Simulation summary

According to r2SCAN, intermetallic Ba8Pd2In3 (C2/m) has a plasma frequency ωp of 1.78 eV, an rms band velocity at the Fermi level of 2.58 ×10⁵ m/s, a resistivity–mean free path product (ρλ) of 43.0 ×10⁻¹⁶ Ω m², a minimum unscreened plasma frequency of 1.60 eV, a largest principal plasma frequency of 1.96 eV and a resistivity–mean free path product along the best axis of 36.8 ×10⁻¹⁶ Ω m². At the r2SCAN level, intermetallic LaAu2Sn2 (P4/nmm) shows a plasma frequency ωp of 4.40 eV, an rms band velocity at the Fermi level of 6.72 ×10⁵ m/s, a resistivity–mean free path product (ρλ) of 18.1 ×10⁻¹⁶ Ω m², a minimum unscreened plasma frequency of 3.41 eV, a largest principal plasma frequency of 4.82 eV and a resistivity–mean free path product along the best axis of 15.1 ×10⁻¹⁶ Ω m².